Simulation summary

DFT-HSE06 predicts that As1 Ca1 Cu1(110) surface (I4_1md) (4.3 Å film) has a calculated bandgap energy of 0.59 eV.

DFT-HSE06 gives Pb2RuBiO6 (P21/c) (remark: not the ground state) a calculated bandgap energy of 1.21 eV.

PBEsol+D3(BJ) gives Ag1 Cl3 Na2 (Immm) a calculated bandgap energy of 2.46 eV.

DFT-PBEsol predicts that Cu1 Ni1 (Pnma) has a calculated bandgap energy of 0.00 eV.

HISS predicts that a (001) slab of Ba2 Cu1 O8 P2 (about 13 Å thick, with Se for the outermost O) has a calculated bandgap energy of 0.60 eV.

HSE12s predicts that Sc2ZrN3 (Immm) has a calculated bandgap energy of 0.00 eV.

rSCAN predicts that Pb5 Se6 Sn1 (Amm2) has a calculated bandgap energy of 1.00 eV.

HSE12 predicts that Au1 Pd4 W1(110) surface (Pmmm) (6.8 Å film) has a calculated bandgap energy of 0.00 eV.

DFT-r2SCAN predicts that the (010) surface of Sc3NiZn2 (Cmmm) (6.9 Å film) has a calculated bandgap energy of 0.00 eV.

DFT (LDA) predicts that Mg4LaCePtCu (Amm2) has a calculated bandgap energy of 0.00 eV.

HISS predicts that corundum-type vanadium(III) oxide(11-20) surface (R-3c) (9.5 Å film) (remark: doubtful) has a calculated bandgap energy of 1.82 eV. Experiment gives bulk V2O3 (phase not stated) a band gap of 0.6 eV (approximate, insulating phase below about 150 K).

DFT-r2SCAN predicts that Cu1 Fe1 Ni2 Ru2 (C2) (remark: not the ground state) has a calculated bandgap energy of 0.00 eV.

GW (G0W0@HSE06) predicts that Bi4 Ge1 O10 Si1 (Cm) has a calculated bandgap energy of 4.29 eV.

DFT-HSE06 predicts that the (010) surface of AgGaTe2 (P21/c) (12.2 Å film) has a calculated bandgap energy of 1.89 eV. Measurements on bulk AgGaTe2 (chalcopyrite, I-42d) find a band gap of 1.32 eV (298 K, direct).

WC gives Ga1 Hf6 In1 N1 (P3m1) a calculated bandgap energy of 0.00 eV.

DFT-HSE06 predicts that Ag1 Se2 Y1 (P3m1) has a calculated bandgap energy of 2.69 eV.